DFT results

When wakefieldite (yttrium vanadate) (+2% biaxial strain in (100), no Poisson relaxation) is calculated with SCAN, the direction-averaged hole mass m_h (harmonic mean) is 4.327 m₀.